First-principles data

We ran r²SCAN on Te substituting for Se in a sheet of Th2S2SeH2 (1 in 4) and found that its a-axis lattice constant is 4.048 angstrom, its thickness between the outermost atoms is 7.397 angstrom, its average bond length at the dopant site (12 nearest neighbors) is 3.143 angstrom and its relative change in area per atom is 0.747 %.
When 4H-SiC is calculated with GFN1-xTB (tight binding), the calculated width of the largest electronic gap close to E_F is 2.416 eV and the calculated electronic gap between occupied and empty levels is 2.416 eV. Experiment gives SiC (P63mc) a band gap of 3.2 eV (4H, indirect).
When a neutral Sn-on-Te antisite defect (Sn_Te) (next to 2 Mg, 3 Pb and 1 Sn) in MgPb₃Sn₂Te₆ (space group P-1) (relative to the pure elements, supercell of 36 atoms) is calculated with HSE06 (remark: doubtful: it includes the strain energy of another functional's geometry), the formation enthalpy is 2.54 eV.
We ran PBEsol on a thin film exposing the (001) face of TaRh₂ (approx. thickness 12 Å, Co instead of the outermost Rh) and found that its WF is 4.02 eV.
When a Sb dopant on a Sn site (Sb_Sn) in a sheet of SnSe (on 1 of 18 sublattice sites) is calculated with PBEsol, the WF is 3.27 eV.
We ran HSE06 on a N dopant on an O site (N_O) in La₃SeO₃ (space group R-3) (with 16.7% nitrogen) and found that its calculated width of the largest electronic gap close to E_F is 1.423 eV, its calculated electronic gap between occupied and empty levels is 0.811 eV, its total magnetic moment per cell is 1 μB and its largest local spin magnetic moment μ_spin is 0.021 μB.
We ran r2SCAN+rVV10 on MgTiAuAg (space group F-43m) and found that its V/N is 16.9 Å³/atom.
We ran PBEsol on a 2D sheet of VPt₃S₃Se₅ (space group Cm) (1-layer-thick film) and found that its magnetization M is 0.08 μ_B/atom.
We ran PBEsol on ScAgGa (space group Immm) and found that its bulk elastic modulus is 94 GPa.
When Zn3GaAl12 (space group P4/mmm) is calculated with r²SCAN, the electronic density of states near the Fermi level (within about 0.4 eV) is 0.363 states/eV per atom.
When a Zr dopant on a Ca site (Zr_Ca) in Ca₂PtZn₃Ga₄ (space group P-4m2) (on 1 of 8 sublattice sites) is calculated with HSE12s, the electronic density of states near the Fermi level (within about 0.4 eV) is 0.344 states/eV per atom.
We ran PBEsol+DMFT on Sc₂Fe₃RuC₂P₂ (space group Cm) and found that its largest long-lived d-shell local moment in the paramagnetic state is 0.237 μB, its largest instantaneous d-shell moment m_inst is 1.709 μB and its quasi-particle mass in units of the bare band mass is 1.255.
We ran r²SCAN on neutral interstitial N (Nᵢ) in La₃Ni₂N₃P₂ (space group I4/mmm) (relative to the pure elements, supercell of 50 atoms) and found that its formation enthalpy is 0.35 eV.
We ran PBEsol on a (11-20)-oriented surface of VHf₂TaC₄ (space group R-3m) (film thickness 7.9 Å) and found that its surface energy is 3.51 J/m^2.
We ran r²SCAN on a Fe dopant on a Cu site (Fe_Cu) in Mg₃Y₂Cu (space group R-3m) (on 1 of 4 sublattice sites) and found that its substitution energy is 0.84 eV.
We ran HISS on TiTe4 (space group P4/mcc) and found that its V/N is 29.2 Å³/atom.
When an In dopant on a Cu site (In_Cu) in CuBC₄N₄ (space group P-43m) (on 1 of 4 sublattice sites) is calculated with TPSS (remark: doubtful: the result may have an error that comes from the set-up or the analysis), the largest local spin magnetic moment μ_spin is 0.129 μB.
We ran r²SCAN on a (010)-oriented surface of SrHOBr (space group C2/m) (film thickness 4.2 Å) and found that its surface energy is 0.39 J/m^2.
When a neutral Ni vacancy defect (Vac_Ni) (next to 6 Al, 2 Cu and 4 Ni) in Ni₃CuAl₂ (space group Cmmm) (36-atom host supercell) is calculated with r²SCAN, the electronic density of states near the Fermi level (within about 0.4 eV) is 0.451 states/eV per atom.
When a Nb dopant on a Hf site (Nb_Hf) in HfRu₂FeC (space group P2/m) (on 1 of 6 sublattice sites) is calculated with r²SCAN, the a-axis lattice constant is 3.828 angstrom, the length of lattice vector b is 4.049 angstrom, the unit-cell edge length c is 4.049 angstrom, the average bond length at the dopant site (12 nearest neighbors) is 2.771 angstrom and the per-atom volume change ΔV/V_0 is -0.432 %.
When a neutral Sr vacancy defect (Vac_Sr) (next to 12 Pd, 3 Sr and 1 Y) in Sr₃YPd₈ (space group Cm) (36-atom host supercell) is calculated with HSE06, the electronic density of states near the Fermi level (within about 0.4 eV) is 0.313 states/eV per atom.
When NaFeP (space group P4/nmm) is calculated with PBEsol, the single-crystal elastic constant C33 is 47.06 GPa, the single-crystal elastic constant C44 is 33.34 GPa, the Hill-averaged Poisson ratio is 0.194, the polycrystalline longitudinal elastic wave velocity v_l is 5.365 km/s, the transverse acoustic velocity v_T in polycrystalline form is 3.307 km/s and the Debye temperature derived from elastic moduli is 433.7 K.
We ran HSE06 on a thin film exposing the (10-10) face of Hf₃RhCo₂Al₃ (thickness ≈ 12 Å, indices referred to the ordered cell, Ti substituted for the outermost Hf) and found that its WF is 3.96 eV.
When Y₄Ag₄TeSe₇ (space group P3m1) is calculated with PBEsol, the V/N is 23.5 Å³/atom.
We ran r²SCAN on a (010)-oriented surface of LaPtAuAl₅ (space group Imm2) (film thickness 10.9 Å) and found that its mean NN distance is 2.604 angstrom, its vertical distance between the film's topmost and bottommost nuclei is 9.904 angstrom and its shortest nearest-neighbor distance is 2.389 angstrom.
We ran HSE06 on SrIrNiZn (space group R3m) and found that its electronic density of states near the Fermi level (within about 0.4 eV) is 0.384 states/eV per atom.
When a (110)-oriented surface of RuFeAl₂ (space group Fm-3m) (film thickness 4.1 Å) is calculated with r²SCAN (remark: doubtful: it includes the strain energy of another functional's geometry), the surface energy is 1.87 J/m^2.
We ran r2SCAN+SOC on a neutral Zr vacancy defect (Vac_Zr) (3-fold site) in Hf₂Zr₃N₄ (space group P-3m1) (36-atom host supercell) and found that its electronic density of states near the Fermi level (within about 0.4 eV) is 0.415 states/eV per atom.
When a (0001)-oriented surface of BaPb₃ (space group R-3m) (film thickness 14.2 Å) is calculated with r²SCAN, the surface energy is 0.38 J/m^2.
When a (001)-oriented surface of IrRh (space group Pmmn) (film thickness 10.8 Å) is calculated with HSE06, the calculated bandgap energy is 0.00 eV.
We ran PBEsol+DMFT on a neutral Mn vacancy defect (Vac_Mn) in Mn₂SCl₂ (space group C2/m) (30-atom host supercell) and found that its largest long-lived d-shell local moment in the paramagnetic state is 4.830 μB and its largest instantaneous d-shell moment m_inst is 4.847 μB.
When a (0001)-oriented surface of Nb₄W₃ (space group R-3m) (film thickness 6.5 Å) is calculated with MACE-MPA-0 (machine-learned potential), the surface energy is 3.27 J/m^2.